r2SCAN+SOC gives Cd substituting for Au in SrAuSi in P-6m2 (1 in 8) a density of states within about 0.4 eV of the Fermi level of 0.460 states/eV per atom.